Relaxed structures from a DFT study of Zn on Ge's site at the Lomer edge dislocation in Ge (Fd-3m)

They can include metastable forms and reference structures, such as a clean host or a free molecule. Learned potentials proposed many of the starting structures, and made any amorphous part.

The defect in the dipole's cell (Ge559Zn), relaxed in r2SCAN:
560
Lattice="19.962 -20.1924 -2.0262 19.9653 20.1924 1.9898 0 0 16.0607" pbc="T T T"
Ge 30.611 -4.734 -0.117
Ge 27.806 -0.561 -0.064
Ge 33.424 -0.562 -0.071
Ge 20.052 -18.037 -0.02
Ge 22.154 -16.593 -0.023
Ge 18.178 -16.544 -0.018
Ge 20.503 -12.269 -0.022
Ge 24.51 -12.269 -0.026
Ge 16.601 -12.21 -0.018
Ge 12.662 -12.087 -0.015
Ge 10.647 -10.769 -0.009
Ge 14.672 -10.768 -0.016
Ge 18.573 -10.791 -0.019
Ge 22.509 -10.816 -0.025
Ge 26.573 -10.84 -0.028
Ge 8.639 -6.779 -0.006
Ge 12.638 -6.779 -0.012
Ge 16.522 -6.611 -0.017
Ge 20.404 -6.485 -0.024
Ge 24.448 -6.436 -0.029
Ge 28.597 -6.288 -0.013
Ge 32.626 -6.29 -0.016
Ge 10.64 -5.485 -0.008
Ge 6.772 -5.274 -0.006
Ge 14.51 -5.272 -0.011
Ge 18.362 -5.055 -0.02
Ge 22.348 -5.026 -0.026
Ge 26.423 -4.943 -0.043
Ge 34.798 -4.946 -0.049
Ge 9.392 -1.319 -0.009
Ge 11.885 -1.32 -0.006
Ge 5.634 -0.827 -0.003
Ge 15.642 -0.826 -0.015
Ge 1.605 -0.747 -0.001
Ge 19.68 -0.745 -0.02
Ge 23.729 -0.686 -0.027
Ge 37.493 -0.688 -0.04
Ge 30.616 -3.279 1.948
Ge 19.679 -19.445 1.987
Ge 22.341 -15.159 1.985
Ge 18.368 -15.13 1.989
Ge 20.404 -13.695 1.986
Ge 24.428 -13.737 1.982
Ge 16.528 -13.581 1.99
Ge 10.64 -9.431 1.998
Ge 14.667 -9.427 1.991
Ge 18.573 -9.397 1.988
Ge 22.514 -9.362 1.981
Ge 26.577 -9.344 1.986
Ge 30.609 -9.328 1.98
Ge 8.625 -8.112 2.002
Ge 12.661 -8.11 1.997
Ge 16.599 -7.982 1.992
Ge 20.501 -7.914 1.985
Ge 24.513 -7.91 1.978
Ge 28.578 -7.824 1.972
Ge 10.638 -4.182 1.999
Ge 6.861 -3.911 2.002
Ge 14.415 -3.911 1.996
Ge 18.169 -3.638 1.986
Ge 22.163 -3.591 1.98
Ge 26.288 -3.486 1.97
Ge 34.937 -3.491 1.966
Ge 8.864 -2.609 1.999
Ge 12.412 -2.609 2.002
Ge 5.184 -2.224 2.005
Ge 16.095 -2.222 1.993
Ge 20.055 -2.153 1.989
Ge 24.087 -2.105 1.982
Ge 37.137 -2.108 1.967
Ge 28.261 -1.959 1.961
Ge 32.967 -1.961 1.954
Ge 8.274 1.968 2.002
Ge 13.007 1.967 1.996
Ge 4.108 2.109 2.005
Ge 17.177 2.107 1.993
Ge 21.202 2.152 1.988
Ge 25.149 2.223 1.985
Ge 36.077 2.226 1.972
Ge 28.843 2.599 1.966
Ge 32.388 2.6 1.97
Ge 10.639 3.24 1.998
Ge 6.303 3.495 2.001
Ge 14.979 3.492 1.997
Ge 19.097 3.595 1.995
Ge 23.084 3.643 1.995
Ge 26.841 3.903 1.983
Ge 34.391 3.905 1.975
Ge 30.616 4.176 1.977
Ge 8.624 7.833 1.999
Ge 12.666 7.831 1.997
Ge 16.743 7.918 1.996
Ge 20.751 7.917 1.992
Ge 24.653 7.978 1.986
Ge 28.591 8.104 1.982
Ge 10.645 9.346 1.995
Ge 14.679 9.348 1.995
Ge 18.743 9.37 1.994
Ge 22.681 9.396 1.989
Ge 26.584 9.421 1.987
Ge 24.725 13.578 1.987
Ge 20.848 13.701 1.992
Ge 16.81 13.751 1.993
Ge 22.888 15.131 1.989
Ge 18.908 15.161 1.989
Ge 20.049 -18.039 3.996
Ge 22.152 -16.594 3.992
Ge 18.173 -16.549 3.994
Ge 20.504 -12.268 3.993
Ge 24.506 -12.274 3.993
Ge 16.6 -12.21 3.998
Ge 12.662 -12.087 4.001
Ge 10.646 -10.768 4.007
Ge 14.672 -10.768 4
Ge 18.573 -10.791 3.996
Ge 22.509 -10.815 3.99
Ge 26.569 -10.848 3.991
Ge 8.639 -6.779 4.009
Ge 12.639 -6.778 4.003
Ge 16.523 -6.611 3.998
Ge 20.405 -6.485 3.991
Ge 24.442 -6.444 3.987
Ge 28.569 -6.305 3.983
Ge 32.655 -6.307 3.981
Ge 10.639 -5.485 4.007
Ge 6.771 -5.274 4.009
Ge 14.51 -5.272 4.004
Ge 18.363 -5.055 3.995
Ge 22.348 -5.026 3.99
Ge 26.413 -4.946 3.983
Ge 34.809 -4.95 3.978
Ge 30.612 -4.76 3.981
Ge 9.391 -1.319 4.006
Ge 11.885 -1.32 4.009
Ge 5.632 -0.827 4.012
Ge 15.644 -0.826 4
Ge 1.601 -0.748 4.013
Ge 19.683 -0.747 3.995
Ge 23.733 -0.69 3.989
Ge 37.489 -0.693 3.976
Ge 27.841 -0.557 3.977
Ge 33.388 -0.559 3.971
Ge 13.417 0.55 4.004
Ge 7.861 0.55 4.01
Ge 3.757 0.691 4.012
Ge 17.526 0.689 4.001
Ge 21.577 0.746 3.998
Ge 25.616 0.828 3.992
Ge 35.615 0.828 3.978
Ge 29.369 1.318 3.981
Ge 31.864 1.317 3.984
Ge 10.643 4.777 4.006
Ge 6.439 4.958 4.009
Ge 14.848 4.955 4.004
Ge 18.91 5.029 4.001
Ge 22.887 5.057 4
Ge 26.743 5.266 3.988
Ge 34.482 5.269 3.982
Ge 30.613 5.478 3.984
Ge 8.593 6.312 4.006
Ge 12.692 6.31 4.004
Ge 16.821 6.45 4.004
Ge 20.851 6.49 4.002
Ge 24.732 6.607 3.995
Ge 28.615 6.773 3.991
Ge 32.614 6.774 3.984
Ge 14.678 10.845 4.009
Ge 18.741 10.824 4.002
Ge 22.679 10.79 3.997
Ge 26.581 10.763 3.994
Ge 24.653 12.206 3.995
Ge 16.742 12.277 3.998
Ge 20.752 12.272 3.998
Ge 12.677 12.367 3.995
Ge 23.076 16.549 3.998
Ge 19.092 16.596 3.997
Ge 21.198 18.036 3.995
Ge 19.679 -19.445 6.004
Ge 22.339 -15.162 6.001
Ge 18.368 -15.13 6.001
Ge 20.403 -13.696 5.999
Ge 24.424 -13.742 5.998
Ge 16.527 -13.581 6.006
Ge 10.64 -9.431 6.013
Ge 14.667 -9.427 6.006
Ge 18.573 -9.396 6.003
Ge 22.513 -9.363 5.998
Ge 26.579 -9.341 5.997
Ge 30.609 -9.331 5.995
Ge 8.624 -8.112 6.018
Ge 12.661 -8.11 6.012
Ge 16.599 -7.982 6.007
Ge 20.501 -7.914 6
Ge 24.511 -7.911 5.997
Ge 28.585 -7.817 5.996
Ge 10.638 -4.182 6.015
Ge 6.861 -3.911 6.017
Ge 14.415 -3.911 6.011
Ge 18.17 -3.638 6.001
Ge 22.163 -3.593 5.998
Ge 26.284 -3.489 5.995
Ge 34.941 -3.494 5.991
Ge 30.615 -3.247 5.994
Ge 8.864 -2.609 6.014
Ge 12.412 -2.609 6.017
Ge 5.184 -2.225 6.02
Ge 16.095 -2.222 6.009
Ge 20.056 -2.153 6.005
Ge 24.085 -2.104 6.001
Ge 37.138 -2.107 5.987
Ge 28.254 -1.96 5.997
Ge 32.973 -1.961 5.991
Ge 8.273 1.967 6.017
Ge 13.008 1.966 6.011
Ge 4.106 2.109 6.02
Ge 17.178 2.107 6.008
Ge 21.204 2.151 6.004
Ge 25.16 2.218 6
Ge 36.067 2.22 5.987
Ge 28.842 2.603 5.99
Ge 32.389 2.603 5.995
Ge 10.639 3.239 6.013
Ge 6.302 3.494 6.016
Ge 14.98 3.49 6.012
Ge 19.099 3.594 6.01
Ge 23.088 3.638 6.008
Ge 26.841 3.907 5.998
Ge 34.391 3.909 5.991
Ge 30.616 4.179 5.994
Ge 8.623 7.829 6.015
Ge 12.667 7.827 6.013
Ge 16.746 7.914 6.013
Ge 20.75 7.918 6.008
Ge 24.654 7.978 6.002
Ge 28.591 8.104 5.998
Ge 10.645 9.341 6.011
Ge 14.682 9.341 6.013
Ge 18.743 9.37 6.009
Ge 22.681 9.395 6.004
Ge 26.585 9.422 6.003
Ge 24.724 13.578 6.002
Ge 16.817 13.742 6.008
Ge 20.848 13.7 6.007
Ge 22.887 15.131 6.004
Ge 18.908 15.161 6.005
Ge 20.051 -18.038 8.013
Ge 22.153 -16.594 8.008
Ge 18.177 -16.545 8.007
Ge 20.502 -12.27 8.009
Ge 24.506 -12.274 8.003
Ge 16.6 -12.21 8.013
Ge 12.662 -12.087 8.017
Ge 10.646 -10.769 8.022
Ge 14.672 -10.768 8.015
Ge 18.573 -10.792 8.011
Ge 22.509 -10.817 8.006
Ge 26.569 -10.848 8.002
Ge 8.639 -6.779 8.025
Ge 12.639 -6.778 8.018
Ge 16.523 -6.611 8.014
Ge 20.405 -6.485 8.007
Ge 24.442 -6.444 8.006
Ge 28.569 -6.305 8.008
Ge 32.655 -6.307 8.005
Ge 10.639 -5.485 8.023
Ge 6.771 -5.274 8.025
Ge 14.51 -5.272 8.02
Ge 18.363 -5.055 8.011
Ge 22.348 -5.026 8.009
Ge 26.413 -4.946 8.01
Ge 34.809 -4.95 8.005
Ge 30.612 -4.76 8.007
Ge 9.391 -1.319 8.022
Ge 11.885 -1.32 8.024
Ge 5.632 -0.827 8.028
Ge 15.644 -0.826 8.015
Ge 1.601 -0.749 8.03
Ge 19.683 -0.747 8.011
Ge 23.733 -0.69 8.01
Ge 37.489 -0.692 7.998
Ge 27.841 -0.558 8.016
Ge 33.389 -0.559 8.009
Ge 7.861 0.55 8.025
Ge 13.417 0.55 8.02
Ge 3.757 0.691 8.028
Ge 17.526 0.689 8.017
Ge 21.577 0.746 8.014
Ge 25.616 0.827 8.011
Ge 35.614 0.828 7.997
Ge 29.369 1.318 8.002
Ge 31.864 1.317 8.005
Ge 10.642 4.774 8.021
Ge 6.438 4.956 8.024
Ge 14.848 4.953 8.019
Ge 18.912 5.026 8.017
Ge 22.887 5.057 8.012
Ge 26.743 5.266 8.006
Ge 34.482 5.269 8
Ge 30.613 5.478 8.003
Ge 8.593 6.309 8.022
Ge 12.692 6.307 8.02
Ge 16.824 6.445 8.019
Ge 20.851 6.49 8.015
Ge 24.732 6.606 8.01
Ge 28.615 6.773 8.007
Ge 32.614 6.774 7.999
Ge 14.678 10.848 8.019
Ge 18.742 10.822 8.018
Ge 22.679 10.79 8.012
Ge 26.581 10.763 8.009
Ge 24.653 12.206 8.01
Ge 16.743 12.276 8.018
Ge 20.752 12.272 8.014
Ge 12.67 12.373 8.019
Ge 23.075 16.549 8.013
Ge 19.091 16.593 8.015
Ge 21.197 18.036 8.011
Ge 19.681 -19.446 10.019
Ge 22.341 -15.159 10.016
Ge 18.367 -15.132 10.018
Ge 20.402 -13.697 10.016
Ge 24.428 -13.737 10.013
Ge 16.528 -13.582 10.021
Ge 10.64 -9.431 10.028
Ge 14.667 -9.427 10.021
Ge 18.573 -9.396 10.019
Ge 22.513 -9.362 10.013
Ge 26.577 -9.344 10.007
Ge 30.609 -9.328 10.01
Ge 8.624 -8.112 10.033
Ge 12.66 -8.11 10.027
Ge 16.598 -7.982 10.022
Ge 20.501 -7.914 10.016
Ge 24.513 -7.911 10.016
Ge 28.578 -7.824 10.019
Ge 10.638 -4.182 10.03
Ge 6.861 -3.911 10.033
Ge 14.415 -3.911 10.026
Ge 18.169 -3.638 10.017
Ge 22.163 -3.591 10.015
Ge 26.288 -3.486 10.021
Ge 34.937 -3.491 10.017
Ge 30.616 -3.279 10.04
Ge 8.864 -2.609 10.029
Ge 12.412 -2.609 10.032
Ge 5.184 -2.224 10.036
Ge 16.095 -2.222 10.024
Ge 20.055 -2.153 10.021
Ge 24.087 -2.105 10.021
Ge 37.137 -2.108 10.007
Ge 28.261 -1.96 10.034
Ge 32.967 -1.961 10.027
Ge 8.273 1.967 10.033
Ge 13.007 1.966 10.027
Ge 4.107 2.109 10.036
Ge 17.177 2.107 10.023
Ge 21.201 2.152 10.021
Ge 25.149 2.223 10.015
Ge 36.077 2.226 10.002
Ge 28.843 2.599 10.015
Ge 32.388 2.6 10.02
Ge 10.639 3.239 10.03
Ge 6.302 3.494 10.032
Ge 14.979 3.491 10.028
Ge 19.098 3.594 10.026
Ge 23.083 3.642 10.02
Ge 26.841 3.903 10.014
Ge 34.39 3.905 10.007
Ge 30.616 4.176 10.012
Ge 8.623 7.829 10.029
Ge 12.667 7.827 10.027
Ge 16.746 7.914 10.024
Ge 20.751 7.916 10.023
Ge 24.653 7.977 10.017
Ge 28.591 8.104 10.013
Ge 10.645 9.341 10.031
Ge 14.682 9.341 10.025
Ge 18.743 9.369 10.026
Ge 22.681 9.395 10.019
Ge 26.584 9.421 10.018
Ge 24.724 13.578 10.018
Ge 16.817 13.742 10.027
Ge 20.848 13.7 10.023
Ge 22.887 15.131 10.02
Ge 18.908 15.161 10.024
Ge 20.051 -18.037 12.026
Ge 22.154 -16.593 12.023
Ge 18.173 -16.548 12.025
Ge 20.503 -12.269 12.024
Ge 24.509 -12.27 12.021
Ge 16.601 -12.21 12.028
Ge 12.662 -12.088 12.031
Ge 10.646 -10.769 12.037
Ge 14.672 -10.768 12.03
Ge 18.573 -10.791 12.026
Ge 22.509 -10.816 12.021
Ge 26.572 -10.841 12.021
Ge 8.639 -6.779 12.04
Ge 12.638 -6.779 12.033
Ge 16.522 -6.611 12.029
Ge 20.404 -6.485 12.021
Ge 24.448 -6.436 12.021
Ge 28.597 -6.288 12.004
Ge 32.626 -6.29 12.001
Ge 10.639 -5.485 12.038
Ge 6.771 -5.274 12.04
Ge 14.509 -5.272 12.035
Ge 18.362 -5.056 12.027
Ge 22.348 -5.027 12.024
Ge 26.423 -4.943 12.036
Ge 34.799 -4.946 12.032
Ge 9.392 -1.319 12.037
Ge 11.885 -1.32 12.04
Ge 5.634 -0.827 12.043
Ge 15.642 -0.826 12.03
Ge 1.605 -0.747 12.045
Ge 19.68 -0.745 12.026
Ge 23.729 -0.686 12.026
Ge 37.493 -0.688 12.014
Ge 7.862 0.551 12.041
Ge 13.416 0.55 12.035
Ge 3.759 0.691 12.043
Ge 17.524 0.69 12.032
Ge 21.574 0.745 12.029
Ge 25.612 0.833 12.017
Ge 35.619 0.834 12.002
Ge 29.366 1.296 12.017
Ge 31.868 1.296 12.02
Ge 10.643 4.776 12.037
Ge 6.439 4.957 12.039
Ge 14.847 4.955 12.035
Ge 18.909 5.029 12.032
Ge 22.887 5.055 12.029
Ge 26.742 5.264 12.021
Ge 34.483 5.267 12.015
Ge 30.613 5.479 12.017
Ge 8.593 6.312 12.038
Ge 12.692 6.31 12.036
Ge 16.821 6.45 12.035
Ge 20.851 6.489 12.032
Ge 24.732 6.606 12.026
Ge 28.614 6.772 12.022
Ge 32.615 6.773 12.014
Ge 14.678 10.845 12.029
Ge 18.741 10.823 12.033
Ge 22.679 10.79 12.027
Ge 26.58 10.763 12.024
Ge 24.653 12.206 12.025
Ge 16.742 12.277 12.037
Ge 20.752 12.272 12.03
Ge 12.677 12.367 12.042
Ge 23.076 16.549 12.029
Ge 19.092 16.595 12.033
Ge 21.198 18.036 12.027
Ge 30.612 -4.734 12.105
Ge 27.806 -0.562 12.058
Ge 33.424 -0.562 12.051
Ge 19.682 -19.445 14.033
Ge 22.342 -15.159 14.031
Ge 18.368 -15.131 14.032
Ge 20.403 -13.697 14.031
Ge 24.428 -13.737 14.028
Ge 16.528 -13.582 14.036
Ge 10.64 -9.431 14.043
Ge 14.667 -9.427 14.036
Ge 18.573 -9.396 14.034
Ge 22.515 -9.361 14.028
Ge 26.586 -9.331 14.027
Ge 30.609 -9.317 14.025
Ge 8.625 -8.112 14.048
Ge 12.661 -8.11 14.042
Ge 16.599 -7.982 14.037
Ge 20.502 -7.914 14.031
Ge 24.513 -7.909 14.027
Ge 28.586 -7.8 14.026
Ge 10.638 -4.182 14.045
Ge 6.863 -3.911 14.048
Ge 14.414 -3.911 14.041
Ge 18.164 -3.638 14.032
Ge 22.153 -3.588 14.028
Ge 26.291 -3.443 14.026
Ge 34.933 -3.446 14.022
Zn 30.618 -3.169 14.024
Ge 8.865 -2.609 14.044
Ge 12.412 -2.609 14.048
Ge 16.092 -2.222 14.039
Ge 20.048 -2.153 14.035
Ge 24.078 -2.113 14.031
Ge 37.145 -2.115 14.018
Ge 28.304 -1.985 14.028
Ge 32.924 -1.985 14.02
Ge 8.274 1.968 14.047
Ge 13.007 1.967 14.042
Ge 17.176 2.108 14.038
Ge 21.201 2.153 14.035
Ge 25.153 2.218 14.031
Ge 36.073 2.22 14.018
Ge 28.846 2.597 14.021
Ge 32.385 2.598 14.026
Ge 10.639 3.24 14.045
Ge 6.303 3.495 14.047
Ge 14.979 3.491 14.043
Ge 19.097 3.594 14.041
Ge 23.088 3.639 14.038
Ge 26.843 3.9 14.029
Ge 34.389 3.902 14.021
Ge 30.616 4.176 14.025
Ge 8.624 7.833 14.045
Ge 12.666 7.831 14.043
Ge 16.743 7.918 14.042
Ge 20.75 7.917 14.038
Ge 24.653 7.977 14.032
Ge 28.59 8.103 14.028
Ge 10.645 9.346 14.047
Ge 14.679 9.348 14.043
Ge 18.743 9.37 14.041
Ge 22.681 9.395 14.035
Ge 26.584 9.421 14.033
Ge 24.725 13.578 14.033
Ge 20.848 13.701 14.038
Ge 16.81 13.751 14.043
Ge 22.888 15.131 14.036
Ge 18.908 15.161 14.04
Ge 5.187 -2.224 14.051
Ge 4.108 2.11 14.051
Ge 13.416 0.551 16.05
Ge 17.524 0.69 16.047
Ge 21.575 0.745 16.044
Ge 25.612 0.833 16.047
Ge 35.619 0.834 16.033
Ge 29.365 1.296 16.026
Ge 31.868 1.295 16.03
Ge 14.847 4.955 16.05
Ge 18.909 5.029 16.047
Ge 22.887 5.055 16.043
Ge 26.742 5.264 16.034
Ge 34.483 5.267 16.027
Ge 30.613 5.479 16.03
Ge 16.821 6.45 16.05
Ge 20.851 6.489 16.047
Ge 24.732 6.606 16.04
Ge 28.614 6.772 16.037
Ge 32.615 6.773 16.029
Ge 18.74 10.824 16.048
Ge 22.679 10.791 16.042
Ge 26.58 10.763 16.039
Ge 14.67 10.857 16.049
Ge 24.653 12.207 16.04
Ge 16.741 12.278 16.048
Ge 20.751 12.272 16.045
Ge 12.669 12.39 16.05
Ge 23.08 16.55 16.044
Ge 19.101 16.599 16.045
Ge 21.205 18.037 16.042
Ge 7.862 0.551 16.056
Ge 3.76 0.691 16.058
Ge 10.643 4.778 16.052
Ge 6.439 4.958 16.054
Ge 8.593 6.313 16.053
Ge 12.692 6.311 16.05
